Calculated properties

Formula & Symmetry & System & Method & Result \\
\hline
NaLi3Au4Br8 & R-3m & +2.4% biaxial strain in the (0001) plane & DFT (PBEsol) & volume 28.8 Å³/atom \\
In$_{3}$NAs$_{2}$ & P3m1 & at 3 GPa & DFT (PBEsol) & density of states within about 0.4 eV of the Fermi level 0.131 states/eV per atom \\
Rb2MoOCl5 & I4mm & -1% biaxial strain in the (110) plane & SevenNet-l3i5 (machine-learned potential) & volume 29.2 Å³/atom \\
AlHg$_{4}$Hf$_{5}$ & P4/mmm & - & r2SCAN meta-GGA & formation energy -0.15 eV/atom \\
Hg$_{2}$SrP$_{2}$ & P$\bar{3}$m1 & - & DFT (PBEsol) & density of states within about 0.2 eV of the Fermi level 0.055 states/eV per atom; shear modulus (Hill average) 23.62 GPa; Young's modulus (Hill average) 62.59 GPa; elastic constant C11 125.5 GPa; elastic constant C12 43.04 GPa; elastic constant C13 32.00 GPa \\
SnCdNaKS$_{4}$ & I$\bar{4}$ & [100]–[001] shear strain: +2.25% & DFT (PBEsol) & electron effective mass 0.28 m_e \\
Ni$_{2}$BiF$_{9}$ & P321 & - & HSE06 hybrid DFT & largest spin moment on one atom 1.233 μB \\
Zr5VC6 & C2/m & - & LAK & density of states within about 0.4 eV of the Fermi level 0.252 states/eV per atom \\
ZnCd$_{3}$Te$_{2}$Se$_{2}$ & Pm & 58% unlike-species pairs, P1 ordering & DFT (PBEsol) & theoretical band gap 0.42 eV \\
L12 Cu$_{3}$Pd & Pm$\bar{3}$m & -1% [111] uniaxial strain & WC & density of states within about 0.2 eV of the Fermi level 0.378 states/eV per atom; mean Fermi velocity 6.872 10⁵ m/s; energy relative to the unstrained cell 0.838 meV/atom; uniaxial stress, positive in tension -2.216 GPa \\
Pb$_{4}$Cs$_{4}$I$_{3}$Cl$_{9}$ & Pm & (100)-plane biaxial strain: +3%, cell clamped out of plane & GLLB-SC & theoretical smallest direct gap 4.742 eV \\
SnCl$_{2}$O$_{3}$S$_{2}$ & P3$_{1}$21 & - & r²SCAN+D3(BJ) & volume 19.6 Å³/atom \\